First-principles data

CaNiO3 [C2/c], no spin | r2SCAN+U | formation energy from the elements -1.8 eV per atom
CsLiCd3O4 [P21/m] | DD-r2SCANH with spin-orbit coupling | calculated bandgap energy 2.5 eV